Calculated properties

Calculations on rhombohedral MoS$_2$(0001)/cubic HfO$_2$(111) with r2SCAN+rVV10 yield an interface separation energy of 0.365 J/m², a minimum distance across the interface d$_{min}$ of 3.10 Å and an interface dipole potential of -0.0480 eV.
Calculations on the (110) surface of BaTaO3 in Pm-3m with DFT (r2SCAN) yield a work function of 3.17 eV.
Calculations on Cu$_3$TaTe$_4$(110)/CuGaTe$_2$(110) with r2SCAN+rVV10 with HSE06 band edges yield a barrier height for holes going from Cu$_3$TaTe$_4$ to CuGaTe$_2$ of 0.0215 eV and a barrier height for electrons going from CuGaTe$_2$ to Cu$_3$TaTe$_4$ of 0.455 eV.
Calculations on Fm-3m Pt(110) on P-3m1 La2O3(0001), fit 3 with r2SCAN+rVV10 (remark: this method failed a lab check: work of separation) yield an interface separation energy of 1.58 J/m².
Calculations on Ti(0001)/V$_3$Sb(100) with r2SCAN+rVV10 yield an interface separation energy of 4.29 J/m², a minimum distance across the interface d$_{min}$ of 2.15 Å and a CPD of 1.11 eV.
Calculations on P-3m1 ZrTe2(0001) on I4/mmm Sr4As2O(001) with r2SCAN+rVV10 (remark: this method failed a lab check: work of separation) yield an interface separation energy of 0.611 J/m².
Calculations on YN(100)/rhombohedral Al$_2$O$_3$(01-12) with r2SCAN+rVV10 yield an interface separation energy of 3.00 J/m², a minimum distance across the interface d$_{min}$ of 2.04 Å and an interface dipole potential of -1.50 eV.
Calculations on 1L GeSe/Ti(11-20) with r2SCAN+rVV10 with HSE06 band edges (remark: the sheet didn't stay whole; this method failed a lab check: a barrier's change between two contacts, against spectra) yield an electron barrier height of 1.15 eV and a hole barrier height of 0.724 eV.
Calculations on CuBe$_2$GaS$_4$ in #121 with DFT (r2SCAN) yield a mass density of 3.53 g/cm³, a decomposition energy ΔE$_d$ (compound minus competing phases) of 27 meV/atom and a cohesive energy per atom of 4.21 eV atom⁻¹.
Calculations on Si$_3$Ge(110) [diamond structure (100)]/Ba$_3$W$_2$O$_9$(11-23) with r2SCAN+rVV10 yield an interface separation energy of 0.473 J/m², a minimum distance across the interface d$_{min}$ of 1.67 Å and an interface dipole potential of 1.47 eV.
Calculations on 1L GaSe/Mg(0001) with r2SCAN+rVV10 yield a work of separation without relaxation of 0.218 J/m², an interface distance d of 3.58 Å, a work function Φ of the contact of 3.89 eV and a vacuum level (VL) shift due to the added sheet of 0.0216 eV.
Calculations on the Mg$_2$Al$_2$Te$_5$ bilayer with r2SCAN+rVV10 (remark: this method failed a lab check: work of separation) yield a separation work of 0.229 J/m².